antipolar orthorhombic Hf₀.₅Zr₀.₅O₂ (Pbca) with 12.5% of the cations replaced by Nb and 6.25% of the anions by N, zero stress, one Hf₁₄Zr₁₄Nb₄O₆₀N₄ special quasirandom structure (SQS) by r2SCAN (remark: not checked against measurements) => ΔE relative to the polar Pca2_1 phase -2.5 meV per formula unit